I₁₀PtY₆ in P-1 | r²SCAN+rVV10 | gap slope with pressure -111 meV/GPa | calculated gap slope with log volume 2.36 eV | calculated least direct gap slope with log volume 1.89 eV | hydrostatic bulk modulus 21.3 GPa
AsLiMg in F-43m | r2SCAN meta-GGA | gap slope with pressure -15.8 meV/GPa | calculated gap slope with log volume 0.80 eV | calculated least direct gap slope with log volume -5.56 eV | hydrostatic bulk modulus 50.6 GPa